Simulation summary

Formula  Symmetry  Case  Theory  Remark  Surface energy [J/m²]
CdS2Se3Zn4  Imm2, #44  (100) facet, d_slab = 7.9 Å  r2SCAN  -  0.42
ScGe2  Cmcm  (100) surface, 7.7 Å film  BEEF-vdW  doubtful: it includes the strain energy of another functional's geometry  1.32
intermetallic NbAu2  P6/mmm, #191  (10-10) facet, d_slab = 8.0 Å  WC  doubtful: it includes the strain energy of another functional's geometry  2.16
In4P3As  R3m  (11-20) surface, 8.4 Å film  r2SCAN+D4  doubtful: it includes the strain energy of another functional's geometry  0.75
HgK2SeTe  P21/m, #11  (010) facet, d_slab = 9.1 Å  r2SCAN+D3(BJ)-ATM  -  0.35
ScTiTaO6  P42nm  (100) surface, 7.1 Å film  LDA+U  doubtful: it includes the strain energy of another functional's geometry  1.46
Ga3Al2P4Sb  R3m  (11-20) surface, 3.9 Å film  HSE06  -  0.57
Cs2Cu2SSe  Amm2, #38  (010) facet, d_slab = 5.4 Å  HSE12s  doubtful: it includes the strain energy of another functional's geometry  0.16
intermetallic Nb6Mn5Ru  Immm, #71  (001) facet, d_slab = 12.9 Å  HSE06  doubtful: it includes the strain energy of another functional's geometry  3.24
CoPTe  P21/c, #14  (010) facet, d_slab = 11.5 Å  r2SCAN  -  1.06
yttrium aluminum nitride (Y3AlN)  Cmcm, #63  (110) facet, d_slab = 6.8 Å  LDA  doubtful: it includes the strain energy of another functional's geometry  1.36
ordered Ta2W0.5Mo0.5  P4/mmm, #123  (110) facet, d_slab = 4.5 Å  r2SCAN  -  2.85